First-principles data

compound & space group & system & method & dilute heat of solution of Cu [eV] & dissolution energy of copper at saturation [eV] & ΔV_rel(Cu) [Å^3] & enthalpy of solution at saturation relative to that from the pure element [eV] \\
\hline
V9Fe3Ga4 & Pm, No. 6 & dilute Cu impurity & r2SCAN & 0.28 & 0.31 & -0.7 & 0.02 \\
Ta5Si3N & P6_3/mcm, No. 193 & dilute Cu impurity & r2SCAN & 0.45 & 0.58 & -0.2 & 0.13 \\
Hf6Al2N & Fm-3m, No. 225 & dilute Cu impurity & r2SCAN & 0.42 & 0.92 & -2.5 & 0.51 \\
Ti4CN3 & R-3m, No. 166 & dilute Cu impurity & r2SCAN & 2.53 & 2.53 & 0.7 & 0.00 \\
TiW3 & Fm-3m, No. 225 & dilute Cu impurity & r2SCAN & 0.64 & 0.98 & -2.4 & 0.35 \\
Nb7Pt & R-3m, No. 166 & dilute Cu impurity & r2SCAN & 0.27 & 0.30 & -1.7 & 0.03 \\
Ta3MoCo2 & Fmm2, No. 42 & dilute Cu impurity & r2SCAN & 0.44 & 0.44 & 1.8 & 0.00 \\
V4SiC2 & Cmcm, No. 63 & dilute Cu impurity & r2SCAN & 0.03 & 0.03 & 0.3 & 0.00 \\
Ta2SiC & P6_3/mmc, No. 194 & dilute Cu impurity & r2SCAN & 0.75 & 0.94 & -0.1 & 0.19 \\
marcasite-type ruthenium dinitride & - & dilute Cu impurity & r2SCAN & 0.93 & 0.93 & 0.1 & 0.00 \\
Ta2Mo5 & R-3m & dilute Cu solute & r2SCAN & 1.69 & 1.69 & -2.6 & 0.00 \\
ScZrN2 & P4/mmm, No. 123 & dilute Cu impurity & r2SCAN & 1.35 & 1.35 & -0.4 & 0.00 \\
ZrTi4N & C2/c, No. 15 & dilute Cu impurity & r2SCAN & 0.31 & 0.66 & -9.8 & 0.35 \\
CoIr2 & Immm, No. 71 & dilute Cu impurity & r2SCAN & 0.32 & 0.32 & 0.8 & 0.00 \\
HfTa5C6 & C2/m, No. 12 & dilute Cu impurity & r2SCAN & 2.58 & 2.58 & -2.1 & 0.00 \\
Ti3SiN & Cmcm & dilute Cu solute & r2SCAN & -0.19 & 0.05 & 0.8 & 0.25 \\